Rh-Ag-Au compound RhAg5Au3 in Imm2, No. 44 by vdW-DF3-opt1 (remark: doubtful: it includes the strain energy of another functional's geometry) => ΔH_mix relative to RhAu8 (I4/mmm) and RhAg8 (I4/mmm) -42.80 meV/atom